First-principles data

LDA run on TlMoOCl4 in C2, no. 5 finished: net magnetic moment = 0.14 μB per atom
PBEsol run on SnCuNi2 in Fm-3m, no. 225, external pressure of 4 GPa finished: density of states within about 0.2 eV of the Fermi level = 0.521 states/eV per atom, mean Fermi velocity = 6.388 10⁵ m/s
HSE06 run on Cu4BaSe3 in Cmcm, no. 63 finished: theoretical smallest direct gap = 0.939 eV
HSE06 run on CaMnSb2 in P4/nmm, +1.5% biaxial strain in the (001) plane finished: largest spin moment on one atom = 4.300 μB
r2SCAN run on CaPb2Te2Se in Immm finished: formation energy = -1.03 eV per atom
rev-vdW-DF2 run on Co8HfMg3 in P3m1, no. 156 finished: net magnetic moment = 0.67 μB per atom
HSE06 run on Ga4PBi3 in P-43m, on the lattice of Ga4AsBi3 finished: density of states within about 0.2 eV of the Fermi level = 0.024 states/eV per atom
PET-OMat-S (machine-learned potential) run on Al2NbV3N2 in P3m1, no. 156 finished: volume = 12.5 Å³ per atom
r2SCAN run on Ga5AlP2Sb4 in C2, -0.8% biaxial strain in the (001) plane finished: hole mass (harmonic mean over directions) = 0.160 m_e, energy relative to the unstrained cell = 1.194 meV/atom, mean in-plane stress, positive in tension = -0.885 GPa
PBEsol run on InYSr2Te4 in P2/m, no. 10 finished: bulk modulus = 36 GPa
LDA run on germanium ditelluride in P63mc, no. 186 finished: density of states within about 0.2 eV of the Fermi level = 0.619 states/eV per atom
MN12-L run on IrTa2 in I4/mmm, no. 139, -1% uniaxial deformation along [001] finished: density of states within about 0.2 eV of the Fermi level = 0.971 states/eV per atom, mean Fermi velocity = 3.567 10⁵ m/s
r2SCAN run on PbZnTe2 in R-3m, at 1.5 GPa finished: lattice constant a = 4.252 Å, lattice constant c = 21.45 Å, density = 7.828 g/cm³, mean distance to the nearest neighbour = 2.966 Å, shortest distance from Te to its first shell of neighbours = 2.888 Å, longest distance from Te to its first shell of neighbours = 3.201 Å
SevenNet-l3i5 (machine-learned potential) run on Ni3Ru2Co2 in R3m, no. 160 finished: volume = 12.0 Å³ per atom
HSE06 run on FePSe in Immm, on the lattice of TiPSe finished: net magnetic moment = 1.00 μB per atom
PBEsol run on Mg6Rh2Pt in P-3m1 finished: density of states within about 0.2 eV of the Fermi level = 0.295 states/eV per atom, shear modulus (Hill average) = 42.07 GPa, Young's modulus (Hill average) = 108.4 GPa, elastic constant C11 = 164.5 GPa, elastic constant C12 = 67.49 GPa, elastic constant C13 = 37.93 GPa
r2SCAN run on Al4Pt3CoNb4 in Pm, no. 6, -2.4% uniaxial deformation along [010] finished: volume = 15.4 Å³ per atom
r2SCAN run on AlW3 in P4/mmm, no. 123 finished: density of states within about 0.2 eV of the Fermi level = 0.649 states/eV per atom
HSE06 run on Mg3Be2Se2Te3 in R3m, no. 160, under biaxial strain of -1% in the (0001) plane finished: volume = 25.8 Å³ per atom
HSE06 run on CsIBr6 in P-1, no. 2, initial space group P-1 (remark: doubtful: it relaxed to a cell whose proportions differ from the given one's by over 8%) finished: formation energy = -0.62 eV per atom
MACE-MPA-0 (machine-learned potential) run on RuAlMo4N2 in P-6m2, no. 187, uniaxially strained by -1.5% along [11-20], zero transverse strain finished: energy relative to the unstrained cell = 3.409 meV/atom, uniaxial stress, positive in tension = -5.935 GPa
LDA run on Ge2TeSe in P4/mmm, no. 123, -1% uniaxial deformation along [110] finished: volume = 22.8 Å³ per atom
r2SCAN run on MoSrAsO2 in P4/mmm, no. 123 finished: density = 5.854 g/cm³, mean distance to the nearest neighbour = 2.290 Å, lattice constant a = 4.051 Å, lattice constant c = 5.020 Å, mean distance from the As site to its 2 nearest neighbours = 2.510 Å
SevenNet-0 (machine-learned potential) run on GaInCuTe4 in P222, no. 16 (remark: doubtful: it relaxed to a cell whose proportions differ from the given one's by over 8%) finished: lowest optical phonon at the zone centre (negative if imaginary) = 39.08 cm⁻¹